HSEsol gives K8Ba8Nb8TeS31 in Pm a net magnetic moment of 0.00 μB/atom. r²SCAN+rVV10 predicts that AgBi6Zr6S19Cl5 in P21/m has a net magnetic moment of 0.00 μB/atom. r²SCAN+rVV10 gives RbY3Hf2O9 in P21/m a net magnetic moment of 0.00 μB/atom. r²SCAN gives Ca9Pt2O9 in I4/mmm (remark: the magnetic order is undecided) a net magnetic moment of 0.08 μB/atom. r²SCAN predicts that Sr4Ti3GeO12 in R-3m has a net magnetic moment of 0.00 μB/atom. r²SCAN+rVV10 gives Ta16W16O87Te in R3m a net magnetic moment of 0.00 μB/atom. r²SCAN predicts that Ta3Ru8Al5 in Pm-3m has a net magnetic moment of 0.00 μB/atom. HSE06 predicts that NaBa2AlO4 in Pnma has a net magnetic moment of 0.00 μB/atom. r²SCAN gives CuOsO4 in Cmmm a net magnetic moment of 0.00 μB/atom. r²SCAN+rVV10 gives KZr2Se3S in Cmcm a net magnetic moment of 0.07 μB/atom. PBEsol gives Ti3Al7 in C2/m a net magnetic moment of 0.00 μB/atom. r²SCAN predicts that Zr3TeO8 in P1 has a net magnetic moment of 0.00 μB/atom. r²SCAN gives Pb3Ir4O14 in R-3m a net magnetic moment of 0.08 μB/atom. r²SCAN predicts that Ra3(AsO4)2 in P-3m1 has a net magnetic moment of 0.00 μB/atom. HSE06 gives CuGaBPO6 in Cc a net magnetic moment of 0.00 μB/atom. HSE06 gives La3Sc2Si3O9N3 in R-3c a net magnetic moment of 0.00 μB/atom. r²SCAN+rVV10 predicts that ScAgSi in F-43m has a net magnetic moment of 0.00 μB/atom. r²SCAN gives GeTa2O6 in P-1 a net magnetic moment of 0.00 μB/atom. r²SCAN gives Ba13Hg2Te13 in I4/mmm a net magnetic moment of 0.00 μB/atom. r²SCAN gives Au2Zn in P-3m1 a net magnetic moment of 0.00 μB/atom. HSE06 predicts that Li2CaZrF8 in I-4 has a net magnetic moment of 0.00 μB/atom. r²SCAN gives Zr33PdAu11C30 in P3 a net magnetic moment of 0.00 μB/atom. r²SCAN gives ScB3C3 in Pmm2 a net magnetic moment of 0.00 μB/atom. r²SCAN predicts that Y3Si2 in P63mc has a net magnetic moment of 0.02 μB/atom. r²SCAN predicts that Re5Al8 in I4/m has a net magnetic moment of 0.00 μB/atom. r²SCAN predicts that NaAgAu2Ti2O6 in C2/m has a net magnetic moment of 0.00 μB/atom. r²SCAN predicts that Ti4Pt2C3 in P4/mmm has a net magnetic moment of 0.00 μB/atom. r²SCAN predicts that LuNi5 in P6/mmm has a net magnetic moment of 0.33 μB/atom. vdW-DF3-opt2 predicts that RbPb2I4Br in P21/c has a net magnetic moment of 0.00 μB/atom. r²SCAN predicts that La2RuPtAl2 in Pmc21 has a net magnetic moment of 0.00 μB/atom. PBEsol gives CaIrSi in P4/nmm a net magnetic moment of 0.00 μB/atom. r²SCAN gives cubic Laves phase LaPt2 a net magnetic moment of 0.00 μB/atom.